Computed values

gaseous SiCl2(OMe), name: dichloro(methoxo)silicon | ωB97X-D3(BJ) | shortest center-to-ligand Si-Cl distance 2.043 Å | maximum Si–Cl distance (central atom to ligand) 2.060 Å | Si–O interatomic distance 1.626 Å | angle between two Si–Cl bonds 110 deg | θ_min(Cl–Si–O) 107 deg | largest ∠Cl–Si–O 110 deg
monoclinic HfO₂ [P2₁/c, No. 14], fluorine interstitial defect, M_tot = 2 μ_B at q = +1, M_tot = 1 μ_B at q = 0, metastable state at q = 0 | r2SCAN (remark: the same atoms are lower as another defect; one charge would lose its carrier to a band; from an extrapolated curve; such values missed their lab check) | Franck–Condon energy EFC in final charge state +1, from the ground-state geometry of initial charge state 0 0.93 eV | Huang–Rhys factor for lattice relaxation after the charge-state change 0 → +1, evaluated in charge state +1 31
amorphous mixed oxide of indium, gallium and zinc in the atomic proportions 2:2:1, nearest metal to an H on metal at interstitial H (charge -1) | LAK on r2SCAN geometries (remark: such values missed their lab check; a learned potential made the glass; some sites include a lasting rearrangement of the glass; most sites probably have a lower form) | magnitude of the strongest ⁷¹Ga NMR quadrupolar coupling C_Q among 10 such Ga sites 29.2 MHz | site-to-site variation (1σ) in the magnitude of the ⁷¹Ga nuclear quadrupole coupling constant C_Q among 10 gallium sites 5.9 MHz | size of the quadrupole coupling C_Q of ⁷¹Ga (mean over the 3 sites where it's bonded to 3 O and 1 H) 19.6 MHz | size of the quadrupole coupling C_Q of ⁷¹Ga (mean over the 6 sites where it's bonded to 4 O and 1 H) 18.3 MHz
a-InGaZnO₄, reaction Zn-O + H2O → Zn-OH + H-O of one molecule with one Zn-O bond, at one 1.97 Å bond of the attacked ZnO4 unit, selected for low transition-state energy, the leaving O bound to 2 Zn and 2 In at 84°, 113° and 166° from the bond | PBE0-D3(BJ) on r2SCAN+rVV10 geometries (remark: barely checked against measurements; a learned potential made the glass; other bonds change too; probably about 0.2 eV too low, to judge by coupled cluster on molecules; the search is unsure in glasses with a metal; includes the molecule's move from another atom, where it may react more easily; the attacked bond doesn't fully break) | energy barrier relative to the most stable pre-reaction complex at the bond 0.28 eV
alpha-NbPt₃, after r2SCAN structural relaxation, unit cell with a < c < b | r2SCAN with spin–orbit coupling + Boltzmann transport with a constant mean free path (remark: the same calculation in r2SCAN missed its lab check; so anisotropic that a polycrystal's value can lie far from the mean) | 1/(e·abs(mean RH)) at 295 K 1.95 ×10²² cm⁻³ | Hall mobility at 295 K normalized to a 1 nm mean free path 1.90 cm²/(V s)
initially clean AlN(101̄0) with 4.3 adsorbed HCl molecules per nm², removal of one surface atom as NH3(g), 0.93 nm² surface cell | rev-vdW-DF2//r2SCAN+rVV10 (remark: not checked against measurements; an upper bound) | energy of removal at the most favourable site found, using surface ligands where any are needed 6.00 eV
GaN, gallium vacancy complexed with a beryllium substitutional on gallium, minimum-energy geometry along the jump path | r2SCAN (remark: the pair may not be bound; a rival form or path lies close; not checked against measurements) | lowest principal value of the elastic dipole tensor for q = -4, EF = E_VBM (positive = expansive) -5.0 eV | second-largest principal value of the elastic dipole tensor Pij at q = -4 with the Fermi level at the valence band edge (positive sign for expansion) -4.5 eV | P_max(q = -4, EF = E_VBM), largest eigenvalue of the elastic dipole tensor (positive = expansion) 4.7 eV
reaction MoH2(cyclo[CCHCHCHCH])(Cp)* → MoH2(Cp)* + cyclo[CCHCHCHCH]* on Mo(321) | harmonic transition-state theory on RPBE//rev-vdW-DF2 | log10 of the forward rate constant in s⁻¹ at 200 °C 10.0 | log10 of the forward rate constant in s⁻¹ at 300 °C 10.5 | log10 of the forward rate constant in s⁻¹ at 400 °C 10.9 | log₁₀(k_−1/s⁻¹), reverse step, per site with θ = 1 for each reacting adsorbate, T = 300 °C 3.0
amorphous mixed oxide of indium, gallium and zinc in the atomic proportions 10:1:1, O atom (bonded to 3 In; 2.96 Å from the defect) at an O vacancy (charge +2; the missing O was bonded to 3 In; nearest metals In at 2.3 Å, In at 2.3 Å, In at 2.5 Å, In at 3.1 Å and In at 3.2 Å) | LAK on r2SCAN geometries (remark: such values missed their lab check; a learned potential made the glass) | ¹⁷O quadrupole coupling constant (C_Q) 4.07 MHz
quartz (SiO₂) [P3₂21, No. 154], phosphorus substitutional on silicon complexed with a carbon substitutional on oxygen, charge 0, spin 1/2, about C1 symmetry, nucleus: C with 1 P at 1.64 Å and 1 Si at 1.77 Å, part of the defect and with the most spin | r2SCAN on HSE06 geometries | spin-up minus spin-down electron count in the atom's Voronoi cell 0.783 electrons
monoclinic HfZrO₄ [P2₁, No. 4], magnesium substitutional on hafnium, chemically ordered alloy | DD-RSH-CAM | nearest-neighbour Mg–O distance, charge state +2 1.99 Å | Mg off-site displacement, q = +2 0.38 Å | nearest-neighbour Mg–O distance, charge state 0 1.97 Å | Mg off-site displacement, q = 0 0.31 Å | nearest-neighbour Mg–O distance, charge state -2 2.06 Å | Mg off-site displacement, q = -2 0.12 Å
InN, zinc substitutional on indium, q = -1, n_def = 1 × 10²⁰ cm⁻³, no scattering by free carriers | HSE06 (partly with r2SCAN force constants) + T-matrix and Boltzmann transport (remark: the same calculation in r2SCAN missed its lab check on dopants that give free carriers; the defect's scattering is probably a little low) | κ_lat perpendicular to c at room temperature 96.5 W/m-K | κph(300 K) along c 100 W/m-K